Computed values

Task: estimate the r2SCAN meta-GGA result for SiC (P63mc) (6H polytype, in tension along [2-1-10], other stresses relaxed).
Answer: interatomic distance of the most elongated Si-C neighbor pair at 0% strain in tension 1.886 Å, interatomic distance of the most elongated Si-C neighbor pair at 1% strain in tension 1.894 Å, interatomic distance of the most elongated Si-C neighbor pair at 2.5% strain in tension 1.907 Å, interatomic distance of the most elongated Si-C neighbor pair at 5% strain in tension 1.930 Å, interatomic distance of the most elongated Si-C neighbor pair at 7.5% strain in tension 1.955 Å and interatomic distance of the most elongated Si-C neighbor pair at 10% strain in tension 1.981 Å